Task: estimate the r2SCAN+D3(BJ) result for a P-for-S substitution (PS) (next to 3 Mo) in ZrMoS₄ (P6̄m2) (1 in 16).
Answer: substitutional energy 1.6 eV

Q: What does LDA give for a S-for-C substitution (SC) (site 2 of 2) in Si₄CGe₃ (Pm) (1 in 4)?
A: The substitutional energy is -1.7 eV.